r²SCAN+rVV10 gives ZrTi3S2O6 (C2/m) (remark: doubtful: it includes the strain energy of another functional's geometry) a formation energy referenced to the Cmmm phases of ZrTi3O8 and ZrTi3S8 of 191.9 meV/atom.
PBE+U gives ZrTi3S6O2 (Amm2, no. 38) (remark: doubtful: the cell and its end members may not have kept one structure) a formation energy referenced to the Cmmm phases of ZrTi3O8 and ZrTi3S8 of 87.25 meV/atom.